Computed values

PdAg2Zn3 (P4/mmm) was studied in r²SCAN, where its formation energy equals -0.21 eV/atom.
Within r²SCAN+rVV10, Rb2KInCl4 (P2/m, No. 10) is found to have a formation energy of -1.94 eV/atom.